Calculated properties

- GeSiO4 in P21/c, (010) surface, 6.5 Å film: DFT (PBEsol) mean distance to the closest neighbouring atom 1.762 angstrom, film thickness t from the outermost nuclear positions 6.199 angstrom, minimum nearest-neighbour distance 1.706 angstrom
- w-BN in P63mc, (10-10) surface, 6.6 Å film: DFT (PBEsol) ionization energy 5.81 eV
- CoNiAl₂ in No. 4: DFT (PBEsol) minimum nearest-neighbour distance 2.363 angstrom
- CuPt-ordered In₂AsSb, (112̄0) surface, 6.7 Å film: r²SCAN+D3(BJ) (remark: doubtful: it includes the strain energy of another functional's geometry) surface energy per unit area 0.61 J/m^2
- SnSi₂Ge₃ in No. 36: DFT (PBEsol) ΔE_f 0.04 eV/atom
- Ga₃Al₂As₅ in No. 160: DFT (PBE) ΔE_f -0.40 eV/atom
- SnSSe in No. 12: PBE+D3(BJ) V/N 24.1 Å³ per atom
- PbSb2O3S3 in Cm: r2SCAN meta-GGA directionally averaged hole effective mass (harmonic mean) 1.252 m_e
- HfSTe in No. 156, 2D sheet, 5 layers: DFT-LDA (remark: doubtful) vacuum work function 5.07 eV
- CsCl-type PdCu, (110) surface, 6.4 Å film: DFT (PBE) surface energy per unit area 1.40 J/m^2
- MgZnO₂ in No. 123, (110) surface, 10.6 Å film: PBE+D3(BJ) (remark: doubtful: it includes the strain energy of another functional's geometry) surface energy per unit area 1.12 J/m^2
- Al₄GeO₈ in No. 12, (001) surface, 15.1 Å film: r2SCAN meta-GGA mean distance to the closest neighbouring atom 1.783 angstrom, film thickness t from the outermost nuclear positions 14.28 angstrom, minimum nearest-neighbour distance 1.710 angstrom